Computed values

Calculations on the etch reaction InF3(s) + 2 CH3OH(g) → InF(OCH3)2(g) + 2 HF(g) of bulk InF3 crystal (space group R-3c) with RPBE//r2SCAN+rVV10 (remark: only r2SCAN+rVV10 has a lab check's verdict) yield an overall reaction energy per removed atom of 2.64 eV. With ωB97X-D3(BJ), we obtain for gaseous Mo(dmae)⁺ (quintet, cation of: (2-dimethylaminoethoxo)molybdenum) a vibrational zero-point energy of 3.992 eV. With rev-vdW-DF2, we obtain for the reaction Ir(C2H4)(Cp)* → Ir(Cp)* + C2H4* on Ir(111) (remark: the barrier may be far too high, as the path may not begin at the reactant's lowest pose) a breaking Ir-C bond distance at the TS of 2.56 Å, an absolute value of the transition-state imaginary frequency, frozen slab of 470 cm^-1, a Bader charge on the adsorbate in the transition state (net) of 0.13 e and a ZPE correction to E_a,fwd of -0.07 eV. With r²SCAN, we obtain for a Ga atom (bonded to 6 O; 3.98 Å from the defect) at an O vacancy (charge +2; the missing O was bonded to 3 In and 1 Ga; nearest metals In at 2.1 Å, Ga at 2.3 Å, In at 2.5 Å, In at 3.0 Å and Ga at 3.3 Å) in InGaZnO4 in the amorphous phase (remark: not checked against measurements; a learned potential made the glass; includes a lasting rearrangement of the glass; without the cell's charged background, about 0.2 eV higher per unit of positive charge; with the core hole its sign may differ) a Ga 1s binding energy shift in the initial-state approximation, relative to the Ga mean in the pristine film of -0.07 eV and a Ga 1s binding energy shift in the initial-state approximation, relative to the same atom without the defect of 0.38 eV.